DFT results

Calculations on an Al-on-Zr substitution in monoclinic HfZrO4 (HZO) [No. 4] (ordered phase of the alloy) with HSE06 (remark: not checked against measurements) yield a highest stable charge state of 1 e and a lowest stable defect charge state of -1 e.
With HSE06, we obtain for Ni in an interstitial position in zinc-blende GeSi (remark: a lower state may be missing; a charge may not be stable; this method missed its lab check) a highest stable charge state of 1 e and a lowest stable defect charge state of 0.00 e.
Calculations on Ir on Si's site in 3C-SiC [F-43m] with DD-RSH-CAM yield a highest stable charge state of 1 e.
Calculations on As in an interstitial position in trigonal lithium niobate with HSE06 (remark: a lower state may be missing; the guest may have taken a host atom's site; a further charge may be stable; this method missed its lab check) yield a highest stable charge state of 5 e.
Calculations on a Pb-on-Al substitution in CuAu-ordered GaAlAs2 [No. 115] (ordered phase of the alloy) with r2SCAN with HSE06 band edges (remark: this method missed its lab check) yield a highest stable charge state of 1 e.
With r2SCAN with HSE06 band edges, we obtain for Se at a substitutional site in Si (silicon) (remark: a further charge may be stable) a highest stable charge state of 2 e and a lowest stable defect charge state of 0.00 e.
Calculations on a Se-on-N substitution in sinoite (disilicon dinitride oxide) with HSE06 (remark: this method missed its lab check) yield a highest stable charge state of 1 e and a lowest stable defect charge state of -3 e.
With DD-RSH-CAM, we obtain for a Ga-on-Zr substitution in rhombohedral Pb2ZrTiO6 (PZT 50/50) [No. 160] (remark: this method missed its lab check) a highest stable charge state of 1 e and a lowest stable defect charge state of -1 e.
Calculations on Mo in an interstitial position in B-tantalum pentoxide with DD-RSH-CAM (remark: a lower state may be missing; a further charge may be stable; this method missed its lab check) yield a highest stable charge state of 6 e and a lowest stable defect charge state of 0.00 e.
Calculations on a B-on-P substitution in GaP (gallium phosphide) with HSE06 (remark: a further charge may be stable) yield a highest stable charge state of 0.00 e and a lowest stable defect charge state of -2 e.
Calculations on a Ta-on-Al substitution in YAG garnet (Wyckoff 16a site, 6-fold coordinated by O, mean neighbour distance 1.92 Å) with r2SCAN with HSE06 band edges yield a highest stable charge state of 2 e and a lowest stable defect charge state of -1 e.
With r2SCAN with HSE06 band edges, we obtain for a Ge-on-Zn substitution in rhombohedral ZnInGaO4 (indium gallium zinc oxide) [No. 160] (remark: a further charge may be stable) a highest stable charge state of 2 e and a lowest stable defect charge state of 0.00 e.
With HSE06, we obtain for Bi_W in free-standing monolayer 2H-WSe2 a most positive stable charge state of 1 e and a lowest thermodynamically stable charge state of -1 e.
Calculations on Ge on Al's site in zinc-blende AlAs [F-43m] with r2SCAN with HSE06 band edges (remark: a further charge may be stable; this method missed its lab check) yield a highest stable charge state of 1 e and a lowest stable defect charge state of 0.00 e.
With HSE06, we obtain for B in an interstitial position in InSb (indium antimonide) (remark: a lower state may be missing; this method missed its lab check) a highest stable charge state of 1 e and a lowest stable defect charge state of 0.00 e.
Calculations on a Na-on-Ge substitution in α-germanium telluride with DD-RSH-CAM (remark: this method missed its lab check) yield a highest stable charge state of 0.00 e and a lowest stable defect charge state of -1 e.
Calculations on a Ni-on-Si substitution in tetragonal GeSi3 [No. 115] (ordered alloy, 1c site with 4 Si nearest neighbors at an average distance of 2.36 Å) with HSE06 (remark: a further charge may be stable; this method missed its lab check) yield a highest stable charge state of 0.00 e and a lowest stable defect charge state of -1 e.
Calculations on Si on Al's site in In3AlAs4 [P-43m] (an ordered alloy) with HSE06 (remark: this method missed its lab check) yield a highest stable charge state of 1 e and a lowest stable defect charge state of 0.00 e.
Calculations on a La-on-Ti substitution in tetragonal barium titanate [No. 99] with r2SCAN with HSE06 band edges (remark: the perfect host is probably unstable at 0 K; a further charge may be stable; this method missed its lab check) yield a highest stable charge state of 0.00 e and a lowest stable defect charge state of -1 e.
Calculations on a P-on-O substitution in tetragonal HfSiO4 (hafnium silicate) [No. 141] with HSE06 (remark: a further charge may be stable; not checked against measurements) yield a highest stable charge state of 5 e and a lowest stable defect charge state of -1 e.
With HSE06, we obtain for a F-on-Se substitution in orthorhombic germanium selenide (remark: this method missed its lab check) a highest stable charge state of 1 e and a lowest stable defect charge state of -1 e.
With HSE06, we obtain for a Rh-on-B substitution in h-boron nitride [No. 194] a highest stable charge state of 1 e.
Calculations on a Pb-on-Si substitution in beta-silicon nitride with HSE06 (remark: a further charge may be stable) yield a highest stable charge state of 0.00 e and a lowest stable defect charge state of -2 e.
Calculations on B in an interstitial position in monoclinic arsenic triselenide [No. 14] with DD-RSH-CAM (remark: a charge may not be stable; a lower state may be missing; this method missed its lab check) yield a highest stable charge state of 3 e.
Calculations on a Ni-on-Mo substitution in 2H-molybdenum disulfide with r2SCAN+rVV10 with HSE06 band edges (remark: a further charge may be stable; a charge may not be stable; this method missed its lab check) yield a highest stable charge state of 1 e.
With DD-RSH-CAM, we obtain for Ca on Ga's site in wurtzite GaN [P63mc] (remark: a lower state may be missing; a further charge may be stable; this method missed its lab check) a highest stable charge state of 1 e and a lowest stable defect charge state of -1 e.
Calculations on an Y-on-Zn substitution in ZnTe (zinc telluride) with r2SCAN+rVV10 with HSE06 band edges (remark: the carriers may be the host's own; this method missed its lab check) yield a highest stable charge state of 1 e.
Calculations on Al in an interstitial position in rutile germanium dioxide [No. 136] with r2SCAN with HSE06 band edges (remark: a lower state may be missing; a further charge may be stable) yield a highest stable charge state of 3 e and a lowest stable defect charge state of 2 e.
Calculations on Fe in an interstitial position in AlN (aluminum nitride) with HSE06 (remark: a lower state may be missing; a charge may not be stable; this method missed its lab check) yield a highest stable charge state of 3 e.
Calculations on Zn in an interstitial position in C-type scandium oxide with r2SCAN with HSE06 band edges (remark: a lower state may be missing; a further charge may be stable) yield a highest stable charge state of 2 e and a lowest stable defect charge state of -2 e.
With dielectric-dependent range-separated hybrid r2SCAN, we obtain for Sn_Mo in free-standing monolayer 2H-MoTe2 (remark: a charge is only barely stable) a most positive stable charge state of 1 e and a lowest thermodynamically stable charge state of -2 e.
Calculations on Zn in an interstitial position in InAs (indium arsenide) with HSE06 (remark: a lower state may be missing; this method missed its lab check) yield a highest stable charge state of 2 e and a lowest stable defect charge state of 0.00 e.